The band of the rock of CH3 bonded to Si (the highest in wavenumber of 3 such; 2 modes per cell) at the reacting site before the step O-H* + O-SiMe2(NMe2)* → (O)2SiMe2* + HNMe2 (earlier: SiMe2(NMe2)2 binds at O-H and loses NMe2 as HNMe2) on amorphous SiO2 slab bearing 4.1 OH per square nanometer of surface (1.5 nm² supercell) was studied in DFT-PBEsol (remark: not checked against measurements; one small patch, and a learned potential made the glass; rough, from few k-points), where its I_IR per cell (in-plane, x + y) equals 290 km/mol.
Within DFT-PBEsol, the band of the Si-H stretch of SiH bonded to three Si (one mode per cell) at the reacting site after the step O-H* + HfCl4 → O-HfCl3* + HCl on Si(100)-(2×1) with coadsorbed OH and H (one pair per dimer, all OH along one edge of the dimer row) (1.2 nm² supercell) (remark: not checked against measurements; the product may have lower forms) is found to have an IR intensity per cell with the field normal to the surface of 3.3 km/mol.